DFT results

rock-salt ZrC (001), t_film = 11.7 Å by LDA => density of states within about 0.2 eV of the Fermi energy 0.181 states/eV per atom
orthorhombic PtGe (001), t_film = 6.1 Å by PBE => density of states within about 0.2 eV of the Fermi energy 0.448 states/eV per atom
Ag1 In1 Se2 (100) [P4/nmm], t_film = 5.9 Å by r2SCAN => density of states within about 0.2 eV of the Fermi energy 0.573 states/eV per atom
Ga1 S2 Se1 Ti2 (100) [C2], t_film = 14.1 Å by PBEsol => density of states within about 0.2 eV of the Fermi energy 0.550 states/eV per atom
Ni [Fm-3m], (111) surface, 6.0 Å film by WC => density of states within about 0.2 eV of the Fermi energy 1.812 states/eV per atom, spin polarization ratio near the Fermi energy -82.34 %, maximum spin magnetic moment on a single atom 0.765 μ_B
B1 Ni1, (001)-oriented slab, ~9 Å thick, outermost B replaced by P by PBE => density of states within about 0.2 eV of the Fermi energy 0.320 states/eV per atom
Ag1 Ni1 (11-20) [P-6m2], t_film = 4.0 Å by r2SCAN (remark: doubtful) => density of states within about 0.2 eV of the Fermi energy 0.827 states/eV per atom, maximum spin magnetic moment on a single atom 0.842 μ_B
PtSeTe [P3m1], (11-20) surface, 3.9 Å film by PBEsol => density of states within about 0.2 eV of the Fermi energy 0.471 states/eV per atom